DFT results

Calculations on Ruddlesden-Popper strontium orthotitanate (biaxial ε_∥ = +0.75%, (100) plane) with B3LYP yield a calculated smallest direct gap of 3.959 eV.
With PW91, we obtain for AlAg (Cmmm) (remark: doubtful: it includes the strain energy of another functional's geometry) a formation energy of 0.00 eV per atom.